DFT results

Crystal	Symmetry	System	Theory	Remark	Result
the gas-phase reaction InCl2(OEt) → InCl2 + OEt	-	-	a collision-limit estimate on PBE0-D3(BJ)	not checked against measurements	upper limit of log10 k∞ (k∞ in s⁻¹) at 200 °C -9.5; upper limit of log10 k∞ (k∞ in s⁻¹) at 300 °C -4.4; upper limit of log10 k∞ (k∞ in s⁻¹) at 400 °C -0.8
alpha-quartz silicon(IV) oxide	P3_221	Si-site Au, charge -3, atom: O with 1 Si at 1.60 Å and 1 Au at 2.04 Å, 2.0 Å from the defect	PBEsol ΔSCF on r²SCAN geometries	such values missed their lab check	O 1s core-level shift (CLS) referenced to the ideal bulk crystal -4.84 eV
clean TiN(100) surface	-	MoOCl4 adsorbed on a full inhibitor layer of bis(dimethylamino)dimethylsilane (bound by SiMe2(NMe2)2 → SiC4H12N* + C2H6N*; 1.1 per nm²), less one molecule per cell,, surface cell area 1.78 nm²	optB88-vdW//r²SCAN+rVV10	not checked against measurements; its electronic state is in doubt	energy of molecular adsorption, with negative values meaning bound -5.78 eV
O-vacancy defect with NH added, near the a-HfO2/a-In2O3 heterointerface	-	1.0 Å into the a-HfO2 from interface 1	TASK	one site in one model; shallow levels aren't counted; the passivant doesn't stay bonded at the defect; its depth differs with its charge	thermodynamically stable charge state with EF at the valence band maximum of amorphous In2O3 4 e; equilibrium defect charge in the n-type limit, EF = EC of amorphous In2O3 0.00 e
Ruddlesden–Popper (RP) compound Ba3Hf2O7	-	(001) film biaxially strained by +2%, I4/mmm structure, indexed on the parent RP cell with a ≤ b, single domain, clamped at constant strain, 0 K	r²SCAN+rVV10 with PBEsol's Born charges and ε∞	not checked against measurements; functionals give different space groups	ΔD/(ε0 ΔE) normal to the film between E = ±1 MV/cm 19.0; induced polarization along the film normal at E = 1 MV/cm 1.59 μC/cm²; ESD (1 MV/cm, field normal to film) 0.80 J/cm³
TiO2:Ga,Sb (rutile, 1 Ga_Ti + 1 Sb_Ti in 8 f.u.)	-	stress-free orthorhombic cell (Imm2), most stable ordering examined, axes of the rutile prototype with a ≤ b	LDA	not checked against measurements; undoped rutile TiO2 comes out much too soft; includes local shifts around the defects	average Ti polar off-centering along a 0.000 Å; mean Ti polar displacement along the b axis 0.000 Å; average polar shift of Ti in the c direction 0.044 Å; point-charge polarization with formal ionic charges 6.3 μC/cm²
cubic indium monoarsenide	F-43m	In-site Sb	r²SCAN+rVV10 with HSE06 band edges	a further charge may be stable; this method missed its lab check	highest stable charge state 2 e; lowest thermodynamically stable charge state 1 e
Pca2₁ HfO2 with 3.12% Co on cation sites, compensated by vacancies on 1.56% of O sites	-	fully relaxed, single Hf31CoO63 SQS	LDA	the gap is narrow, which makes responses unsure	average low-frequency dielectric constant at constant strain 21.1; static dielectric constant for E ∥ a (long axis), clamped cell 19.1; b-axis static k value at fixed strain 22.8; clamped static relative permittivity along the polar axis c 21.5
Cu	Fm-3m	Mg-Cl pair (Mg on Cu's site and Cl on Cu's site), 108-site supercell	r2SCAN	-	Mg–Cl interatomic distance (most energetically favourable geometry identified) 2.51 Å
Si DB (back bonds: 2 Ge, 1 O) near the HfO2/SiO2/Si0.75Ge0.25(001) interface (Si0.75Ge0.25 pseudomorphic to Si)	-	0.4 Å into the Si0.75Ge0.25 from interface 4, the lower (001) face of Si0.75Ge0.25 against SiO2, total charge 0, reaction: among the atoms of Si-Cl + H2O, a step that breaks Si-Cl and forms Si-O, Hf-Cl and Cl-H	RPBE	one path at one site in one model; not checked against measurements	final-state energy relative to the isolated neutral passivated site and gas-phase H2O -0.05 eV
beta-carborundum	-	C-site Pt, defects of charge +2 at 1 × 10²⁰ cm⁻³, no scattering by free electrons or holes	HSE06 (partly with r²SCAN force constants) + T-matrix and Boltzmann transport	the same calculation in r2SCAN missed its lab check on dopants that give free carriers; the defect's scattering is probably a little low; from a small supercell, whose images affect the defect strongly	mean phonon-defect scattering rate at 2 THz (force-constant perturbation only) 0.13 ns⁻¹; mean phonon-defect scattering rate at 3 THz (force-constant perturbation only) 0.76 ns⁻¹; mean phonon-defect scattering rate at 4 THz (force-constant perturbation only) 4.0 ns⁻¹; mean phonon-defect scattering rate at 6 THz (force-constant perturbation only) 200 ns⁻¹; mean phonon-defect scattering rate at 8 THz (force-constant perturbation only) 100 ns⁻¹; mean phonon-defect scattering rate at 12 THz (force-constant perturbation only) 91 ns⁻¹
the aqueous cleavage of the Si-N bond of Si(CH2SiH3)(OH)2-NHSiH3 (a cluster model of SiCN) by HF2⁻	-	3 further explicit waters, etchant at 1 mol/L, associative path	r²SCAN-D4/SMD//B3LYP-D4	this method missed its lab check; ωB97M-V's Si-N barriers are far below those from measured etch rates	ΔG‡ at 25 °C (maximum rise in G from the reactants or any prior minimum) 58.2 kJ mol⁻¹; base-10 logarithm of the per-bond Eyring rate in s⁻¹ at 25 °C and an etchant concentration of 1 mol L⁻¹ 2.6
an O vacancy near the interface of amorphous Al2O3 on amorphous InGaZn4O7	-	1.3 Å into the amorphous Al2O3 from interface 2, total charge +1, reaction: H in the O vacancy → the vacancy + H on a nearby anion	HISS + transition-state theory with a kT/h prefactor	one path at one site in one model; the products have a lower arrangement; not checked against measurements	log10 of the ZPE-corrected reverse rate constant in s⁻¹ at 125 °C 10.5; log10 of the ZPE-corrected reverse rate constant in s⁻¹ at 400 °C 11.7
β-trisilicon tetranitride	P6_3/m	P–P defect pair (P_Si–P_Si), global-minimum configuration found for each charge state	HSE06	the pair may not be bound; not checked against measurements	lowest principal elastic dipole moment at charge +2 and EF = Ev (positive sign: defect expands the lattice) -12.2 eV; P2 (principal elastic dipole components ordered P1 ≤ P2 ≤ P3, positive = expansive), q = +2, EF = E_VBM -8.9 eV; largest eigenvalue of the defect force-dipole tensor at charge +2, with the Fermi level at the valence band edge (positive when the defect expands the lattice) -7.3 eV
non-crystalline InGaZnO4	-	O atom (neighbours Ga at 1.96 Å (which has 5 O), Zn at 1.96 Å (4 O), Ga at 2.02 Å (5 O), Zn at 2.09 Å (5 O)), quenched structure 6, no defects, broadening of 1 eV, energy axis shifted so the ZnO peak matches experiment	r²SCAN with half a core hole	not checked against measurements; a learned potential made the glass	oxygen K-edge photoabsorption cross section at peak 1 of 3 1.23 Mb; σ_peak (O K-edge, 2nd of 3 peaks) 1.02 Mb; maximum cross-section of the 3rd of 3 peaks in the O K-edge absorption spectrum 0.44 Mb
the reaction CH3CH2CH2* → CH3CHCH2* + H* on Si-terminated NbSi2(10-12)	-	-	rev-vdW-DF2	this method missed its lab check	transition-state energy relative to the adsorbed reactant 1.39 eV
one Mo adatom on free-standing monolayer 1H-MoS2 with two S vacancies, one per face at the closest possible separation, under 4% biaxial tensile strain	-	-	HSE06+rVV10 on r²SCAN+rVV10 geometries	the same calculation in r2SCAN+rVV10 missed its lab check	E_ads at the most favorable site, referenced to the isolated atom, positive for binding 4.92 eV; energy at the penetration transition state, referenced to the free atom -3.69 eV; most favourable site energy, adatom on the perfect sheet taken as zero -3.02 eV; transition-state energy for passing through the sheet, relative to an adatom on the pristine sheet -1.79 eV
a parallel bilayer of WSi2N4 in AbBcBbA BcCaCcB stacking	-	sites lettered from the bottom, anions in capitals	HSE06-D3(BJ) on r²SCAN+rVV10 geometries	not checked against measurements	electrostatic potential step Δφ across the slab (vacuum above minus below) 129.3 mV
scandium trialuminide (Al3Sc)	Pm-3m	freestanding nanowire (growth direction [111], diameter 0.61 nm), wire stoichiometry Al9Sc3, 12 atoms in the 1D unit cell, temperature 300 K, axial current flow	PBEsol on rescaled r²SCAN geometries	not checked against measurements; functionals differ widely on its moments	ballistic quantum conductance at ΔEF = -0.2 eV 3.53 G₀; ballistic quantum conductance at ΔEF = -0.1 eV 2.99 G₀; ballistic quantum conductance at ΔEF = +0.1 eV 1.89 G₀; ballistic quantum conductance at ΔEF = +0.2 eV 4.17 G₀
a free-standing (011) film of 8 cation layers cut from polar orthorhombic (Pca21) Hf0.5Zr0.5O2	-	polar axis c, Hf and Zr in alternate planes, with 1 × (O replaced by N on the positive face and H⁺ added on the negative face) per 37 Å² cell	r²SCAN+rVV10	not checked against measurements	polar displacement ratio u_mid/u_bulk (mid-film component along u_bulk) 102 %; magnitude of the in-plane cation–anion polar displacement at the film center 0.207 Å; polar cation shift u⊥ w.r.t. anions (film center, toward the + face) 0.208 Å
gaseous Si(iBu)Cl3⁺	-	doublet, cation of: trichloro(isobutyl)silane	ωB97X-D3(BJ)	-	Si–C distance (center to ligand) 2.063 Å; Si–Cl distance (center to ligand) 1.989 Å; θ_min(C–Si–Cl) 101 °; maximum C-Si-Cl angle 106 °; Cl–Si–Cl interatomic angle 114 °
fluorinated β-Ga2O3(010), with 11.6 F per nm²	-	ligand transfer F* + AlCl3 → Cl* + AlFCl2, which hands Cl to a top Ga atom (originally bonded to 3 F and 2 O), 1.37 nm² cell	r²SCAN+rVV10	the surface is metastable, as it has a lower form	chlorine-gallium distance in the transition-state geometry, for the bond that forms 2.23 Å; aluminum-fluorine distance in the transition-state geometry, for the bond that forms 2.29 Å; Al-Cl separation at the saddle point (bond broken in the reaction) 2.39 Å; F-Ga interatomic distance at the saddle point, shorter of two bonds the reaction breaks 2.02 Å; F–Ga distance at the saddle point, longer of two bonds broken by the reaction 2.15 Å; lower bound on the barrier's imaginary frequency along the reaction coordinate at the transition state 88 1/cm
S adsorbed on clean Al(110), coverage 13.3 nm⁻²	-	reaction 1/2 S2(g) → S(surface), 0.90 nm² supercell	r²SCAN+rVV10	this method missed its lab check; a rebuilt layer, which a real surface needn't reach	avg. reaction energy, zero to current coverage -2.69 eV; average reaction energy from 8.9 per nm² to this coverage -2.69 eV
gaseous CoCp(CO)2	-	name: dicarbonyl(cyclopentadienyl)cobalt	ωB97M-V//ωB97X-D3(BJ)	unsure, as CCSD(T) disagrees; the double hybrid and the other functionals disagree	vertical ionisation energy (VIE) 7.36 eV
neutral P atom interacting with a neutral Pb atom in vacuum	-	different orbitals for different spins, lowest state found	scalar-relativistic r²SCAN	-	excess of α over β electrons at an interatomic distance of 0.3 Å 3; excess of α over β electrons at an interatomic distance of 0.35 Å 3; excess of α over β electrons at an interatomic distance of 0.4 Å 3; excess of α over β electrons at an interatomic distance of 0.45 Å 3; excess of α over β electrons at an interatomic distance of 0.5 Å 3; excess of α over β electrons at an interatomic distance of 0.6 Å 1
an O vacancy in amorphous In-Ga oxide (In:Ga = 1:5)	-	180-atom sample no. 3, Fermi level at the conduction band minimum, against ½O2	r2SCAN	a learned potential made the glass; not checked against measurements	formation energy of the most favorable site in the +2 charge state 2.47 eV; formation energy of the most favorable site in the 0 charge state 2.99 eV
gas-phase dissociation SbHMe → SbH + CH3	-	-	CCSD(T)//ωB97X-D3(BJ)	not checked against measurements	ΔE_diss(0 K) 2.14 eV
the reaction AlHF* → AlH* + F* on Mo(110)	-	-	harmonic transition-state theory on rev-vdW-DF2	this method missed its lab check on barriers	log10 of the forward rate coefficient in s⁻¹ at 200 °C 1.1; log10 of the forward rate coefficient in s⁻¹ at 300 °C 3.1; log10 of the forward rate coefficient in s⁻¹ at 400 °C 4.6; log10 of the site-normalized backward rate constant in s⁻¹ at unit coverages, 300 °C 9.4
platinum (Pt)	Fm-3m	migration of the F interstitial	r²SCAN+rVV10 + harmonic transition-state theory on rescaled r²SCAN geometries and vibrations	not checked against measurements; run without spin, though r2SCAN would give the crystal moments; most of the impurity would be trapped at vacancies, so a measured diffusivity would be lower	log₁₀ D (D in m²/s) at 100 °C -15.9; log₁₀ D (D in m²/s) at 400 °C -11.6; log₁₀ D (D in m²/s) at 800 °C -9.6; diffusion activation energy Q (from the slope of the Arrhenius plot at 400 °C) 0.71 eV; log10 D0 (D0 in m²/s, T = 400 °C) -6.3
Re	P63/mmc	dissolved Ni	RPBE on r²SCAN geometries	the same calculation in r2SCAN missed its lab check on differences between solutes	equilibrium vacancy-mechanism diffusion activation energy Q, measured from its lowest-energy site 4.84 eV
an extra La atom in hydrogenated amorphous silicon nitride (SiN:H) with 20% H	-	charge +3, mean over cells' lowest sites	r2SCAN	the glass is a bond-switching model; the guest binds to a flaw of the glass in some cells	net Bader charge of La 2.12 e; total spin magnetic moment 0 μ_B
hydrolytic Si–N scission mediated by aqueous NH3 in a Si(NH2)3-NH2 cluster representing silicon nitride	-	associative pathway, 3 additional explicit waters, etchant concentration 1 mol/L	PBE0-D3(BJ)/SMD//B3LYP-D4	this method missed its lab check	Gibbs energy change ΔG for forming the prereaction complex from the separated reactants at 25 °C 9.1 kJ mol⁻¹; Gibbs free energy of the first intermediate (adduct) relative to the separated reactants at 25 °C 57.8 kJ mol⁻¹; relative free energy at 25 °C of the adduct formed as the second intermediate, with the sum of the isolated reactants set to zero 0.8 kJ mol⁻¹; ΔG(INT3, adduct) vs. separated reactants at 25 °C -2.0 kJ mol⁻¹; TS3 free energy vs. free reactants (Si-N bond rupture, 25 °C) -0.3 kJ mol⁻¹; free energy of the product complex with respect to the isolated reactants at 25 °C -47.4 kJ mol⁻¹